Computed values

r²SCAN run on In-Zn-O in the amorphous phase (In:Zn at. ratio 5:1), In atom (with a share of the trapped electrons; neighbours O at 2.05, 2.24, 2.27 and 2.31 Å; nearest metal In at 3.12 Å; 1.84 Å from the defect) at an O vacancy (charge 0; the missing O was bonded to 3 In and 1 Zn; nearest metals In at 1.8 Å, Zn at 2.4 Å, In at 2.6 Å, In at 2.7 Å and In at 3.0 Å) (remark: not checked against measurements; a learned potential made the glass; it may ionize in a larger cell; with the core hole its sign may differ) finished: ΔEB(In 1s, initial state) with respect to the pristine-film In average = 0.50 eV, change in the atom's initial-state In 1s binding energy on introducing the defect = 0.25 eV
ωB97M-V/C-PCM//B3LYP-D4 run on Ga–As bond cleavage in Ga(OH)2(H2O)-AsH2 (a cluster model of GaAs) by H3PO4 in aqueous solution, microsolvated by 4 extra waters, 1 mol/L etchant, metal binds the entering ligand first (remark: this method missed its lab check; includes the metal's uptake of water; the metal may hold too few waters) finished: Gibbs free energy of the reactant complex relative to the separated reactants at 25 °C = -18.8 kJ/mol, Gibbs energy of activation Δ‡G for TS1 measured from the isolated reactants (formation of the Ga-O bond, 25 °C) = 14.4 kJ/mol, free energy of intermediate 1 (bond not yet cleaved, new ligand other than water bound to the metal) at 25 °C with respect to the separated reactants = -44.5 kJ/mol, Gibbs energy ΔG at 25 °C of transition state 2 (2 hydrogen transfers) referenced to infinitely separated reactants = 61.6 kJ/mol, ΔG(separated reactants → Int2) at 25 °C, with the bond still intact and a new ligand other than water on the metal = 7.3 kJ/mol, ΔG(TS3, Ga–As cleavage) vs. separated reactants at 25 °C = 6.4 kJ/mol
r²SCAN run on amorphous InGaZnO_x (In/Ga/Zn molar ratio 2/1/1), O atom (bonded to 3 In and 1 Zn; 3.85 Å from the defect) at an O vacancy holding one H (charge -1; as H on metal; the missing O was bonded to 2 In and 1 Ga; nearest metals Ga at 1.5 Å, In at 1.7 Å, In at 2.3 Å, Ga at 3.8 Å and In at 3.9 Å) (remark: such values missed their lab check; a learned potential made the glass; metals trap two of the electrons, and in HSE06 such forms are almost never as stable as charge +1) finished: ¹⁷O quadrupole coupling C_Q (eQV_zz/h) = -1.80 MHz, electric field gradient asymmetry parameter = 0.14
PBE0-D3(BJ) run on the gas-phase reaction CH2CCHC(CH2)OH → CH2CCHCCH + H2O (remark: not checked against measurements) finished: 298 K enthalpy of reaction = 152.8 kJ/mol, entropy of reaction at 298 K and 1 bar = 163 J/(mol K)
r²SCAN on HSE06 geometries run on baddeleyite-type hafnium dioxide, N–N defect pair (N_O–N_O), charge -1, spin 1/2, on the O site with 4 Hf at a mean 2.20 Å and the O site with 4 Hf at a mean 2.20 Å, about Ci symmetry, nucleus: Hf with 6 O at 2.06 to 2.27 Å and 1 N at 2.23 Å, 2.23 Å from the atom with the most spin, mean of 2 alike (remark: this charge is never the stable one) finished: Voronoi spin population of the atom = 0.010 electrons
r²SCAN run on amorphous InGaZnO4 (cooled at 3 K/ps), O atom (bonded to 3 In and 1 Ga; 2.84 Å from the defect) at an O vacancy (charge +2; the missing O was bonded to 1 In, 1 Ga and 1 Zn; nearest metals Ga at 2.2 Å, In at 2.3 Å, Zn at 2.3 Å, Zn at 2.7 Å and Zn at 3.2 Å) (remark: not checked against measurements; a learned potential made the glass; without the cell's charged background, about 0.2 eV higher per unit of positive charge; with the core hole its sign may differ) finished: ΔEB(O 1s, initial state) with respect to the pristine-film O average = 0.51 eV, change in the atom's initial-state O 1s binding energy on introducing the defect = 0.21 eV
PBEsol + Boltzmann transport with a constant mean free path run on Ca2Pd2In [C2/c], r²SCAN geometry, b < c < a setting (remark: the same calculation in r2SCAN missed its lab check; the mean Hall coefficient's sign depends on the scattering that is assumed) finished: ordinary Hall coefficient R0 in the weak-field limit at 295 K, averaged over directions (negative for electron-like carriers) = -0.609 ×10⁻¹⁰ m³/C
a collision-limit estimate on PBE0-D3(BJ) run on gas-phase reaction WOF4(PMe3) → WOF4 + PMe3 (remark: not checked against measurements) finished: upper-limit estimate of log10(k∞ / s⁻¹) at T = 200 °C = 6.7, upper-limit estimate of log10(k∞ / s⁻¹) at T = 300 °C = 8.6, upper-limit estimate of log10(k∞ / s⁻¹) at T = 400 °C = 9.9
ωB97M-V//r²SCAN+rVV10 run on HfCl4 adsorbed on diamond(111), with one H on each top C atom, coverage 1.14 per nm², intact (remark: not checked against measurements) finished: binding energy to the surface (negative if bound) = -0.48 eV
optB88-vdW//rev-vdW-DF2 run on CH2NH on Al/Ni-terminated NiAl(110) (remark: the same calculation in rev-vdW-DF2 missed its lab check on binding energies) finished: Gibbs adsorption energy within the harmonic approximation at 200 °C and 10 Pa = 0.14 eV, Gibbs adsorption energy within the harmonic approximation at 300 °C and 10 Pa = 0.41 eV, Gibbs adsorption energy within the harmonic approximation at 400 °C and 10 Pa = 0.68 eV
r²SCAN run on the hcp Ru(0001) / 15 atomic planes of N-terminated rock-salt TiN(111) / hcp Ru(0001) junction, listed from the bottom up, matched at 9:7:9 surface cells, strained by up to 1.6%, each crystal's close-packed rows turned from the last one's by 19° then 19° (remark: this method missed its lab check; an idealized interface) finished: adhesion energy between the TiN and the upper Ru = 2.58 J m-2
harmonic transition-state theory on rev-vdW-DF2 run on dissociation AlH(Me-amd)* → AlH* + Me-amd* on the Al/Ir-terminated IrAl(110) surface, Me-amd: N,N'-dimethylacetamidinate (remark: this method missed its lab check on barriers; a bond is so stretched that an adsorbate may be little more than its pieces) finished: log₁₀ of the forward rate constant kf (s⁻¹) at 200 °C = -3.0, log₁₀ of the forward rate constant kf (s⁻¹) at 300 °C = -0.8, log₁₀ of the forward rate constant kf (s⁻¹) at 400 °C = 0.7
GGA-PBEsol run on perovskite SrTiO3:Mg,La (1 Mg_Ti + 2 La_Sr per 4 f.u.), most favorable arrangement found, cell and ions relaxed, space group P1, referred to pseudo-cubic axes a ≤ b ≤ c (remark: the same calculation in r2SCAN+rVV10 missed its lab check; the cell is polar, so this may be a frozen ferroelectric's response; omits the quantum motion that keeps real SrTiO3 non-polar) finished: soft-mode wavenumber along a = 90 cm⁻¹, soft-mode frequency along the b axis = 143 cm⁻¹, c-axis soft-mode frequency = 137 cm⁻¹, soft-mode fraction of the ionic dielectric constant along a = 0.73, proportion of the ionic dielectric response along b arising from the soft phonon = 0.26, c-axis soft-mode contribution normalized to the c-axis ionic dielectric constant = 0.14
LC-ωPBE-D3(BJ)/SMD//B3LYP-D4 run on Ga–O bond cleavage in GaF2(H2O)-OGa(OH)2(H2O) (a cluster model of Ga2O3) by HF in aqueous solution, microsolvated by 3 extra waters, 1 mol/L etchant, metal binds the entering ligand first (remark: this method missed its lab check; the change with temperature is unreliable; the metal has fewer neighbors than in many solids, so may react far more easily than its film; the metal may hold too few waters; ωB97M-V's barriers on metals are below measured ones; forms with a further bridge, which can be much lower, were left out) finished: base-10 logarithm of the per-bond Eyring rate in s⁻¹ at 80 °C and an etchant concentration of 1 mol L⁻¹ = 9.6
RPBE//rev-vdW-DF2 run on decomposition of surface-bound CH3CH(CH3)C(CH3)CH3 to surface-bound CH3C(CH3)C(CH3)CH3 and hydrogen adatom on Ru(10-15) (remark: not checked against measurements) finished: surface reaction energy ΔE, each adsorbate in its own cell = -0.62 eV
r²SCAN run on amorphous InGaZnO_x (In/Ga/Zn molar ratio 1/2/1), O atom (bonded to 1 In, 1 Ga and 1 Zn; 3.06 Å from the defect) at an O vacancy holding two H (charge 0; as two H on metals; the missing O was bonded to 1 In, 2 Ga and 1 Zn; nearest metals Ga at 1.8 Å, Ga at 2.1 Å, In at 2.1 Å, Zn at 2.6 Å and Zn at 3.6 Å) (remark: not checked against measurements; a learned potential made the glass; with the core hole its sign may differ) finished: ΔEB(O 1s, initial state) with respect to the pristine-film O average = -0.47 eV, change in the atom's initial-state O 1s binding energy on introducing the defect = 0.02 eV
GGA-PBEsol run on Zr2Au2In [P4/mbm], r²SCAN geometry finished: product of bulk resistivity and electron mean free path for current along a, with constant mean free path = 27.4 ×10⁻¹⁶ Ω m², product of bulk resistivity and electron mean free path for current along c, with constant mean free path = 12.4 ×10⁻¹⁶ Ω m², ρλ (constant λ, from direction-averaged σ) = 19.5 ×10⁻¹⁶ Ω m²
DD-PBE0 on HSE06 geometries run on rutile GeO2 [P42/mnm], vacancy of Ge, charge -2, spin 1, about Ci symmetry, nucleus: Ge with 6 O at 1.77 to 1.95 Å, 3.5 Å from the atom with the most spin, mean of 2 alike finished: e²qQ/h of ⁷³Ge = 47.8 MHz, Voronoi spin population of the atom = -0.001 electrons
binary-encounter-Bethe (BEB) theory on Hartree-Fock orbitals with an ωB97M-V threshold run on gaseous InMe2(SMe), name: (methanethiolato)dimethylindium (remark: not checked against measurements) finished: ⟨σ_ion v⟩ for Maxwellian electrons at kT_e = 2 eV = 7.3e-16 m³/s, ⟨σ_ion v⟩ for Maxwellian electrons at kT_e = 3 eV = 4.9e-15 m³/s, ⟨σ_ion v⟩ for Maxwellian electrons at kT_e = 5 eV = 2.7e-14 m³/s, ⟨σ_ion v⟩ for Maxwellian electrons at kT_e = 10 eV = 1.3e-13 m³/s
PBE0-D4//rev-vdW-DF2 run on solid Ir(C6H10)(C5H5) (C6H10 has SMILES C=C(C)C(=C)C), molecular crystal, space group P21/c, 4 formula units per primitive cell, hypothetical packing copied from the Co analogue (remark: the same calculation in rev-vdW-DF2 missed its lab check on differences between like compounds) finished: E_sub (no ZPE or thermal corrections) = 87.1 kJ/mol, ΔH_sub(298 K) = 81.7 kJ/mol, D4 dispersion correction to the static sublimation energy = 91.4 kJ/mol
ωB97M-V//ωB97X-D3(BJ) run on gas-phase dissociative electron attachment e⁻ + Ti(NH2)3(NMe2) → Ti(NH2)2(NMe2) + NH2⁻ (remark: not checked against measurements) finished: thermochemical threshold at 0 K = 2.91 eV
r²SCAN ΔSCF on r²SCAN+rVV10 geometries run on a-Al2O3 (7.2 F/nm²), C atom (bonded to H, O and 2 C) of intact adsorbed iPrOH, adsorption density 0.90 nm⁻² (remark: not checked against measurements; one small patch, and a learned potential made the glass; the surface is metastable, as it has a lower form) finished: core-level C 1s binding-energy shift (relative to C bonded to H, O and 2 C in gaseous iPrOH) = 1.19 eV, initial-state part of the C 1s shift (relative to C bonded to H, O and 2 C in gaseous iPrOH) = 2.01 eV, final-state (screening) part of the C 1s shift (relative to C bonded to H, O and 2 C in gaseous iPrOH) = -0.82 eV
r²SCAN run on TiSi (titanium monosilicide) [Pnma], free-standing (001) nanofilm (thickness 1.25 nm), thickness 20 atomic layers, two mixed Si/Ti surfaces, each cut 1.13 Å above the underlying Si/Ti layer finished: relaxed interlayer distance between layers 1 and 2 from the top (negative because their order is reversed) = -0.098 Å, relaxed interlayer spacing d_2,3 (layers numbered from the top) = 0.932 Å, relaxed interlayer spacing d_3,4 (layers numbered from the top) = 0.264 Å
rev-vdW-DF2 run on decomposition step of surface-bound cyclic CH(O)CHCH2CHCHCH to cyclic CCH(O)CHCH2CHCH plus adsorbed H on Ir(211) finished: C-H bond length in the transition state (breaking bond) = 1.43 Å, magnitude of the TS imaginary frequency with the slab atoms held fixed = 616 cm⁻¹, Bader charge on the adsorbate in the transition state (net) = -0.69 e, E_ZPE(TS) − E_ZPE(IS) = -0.14 eV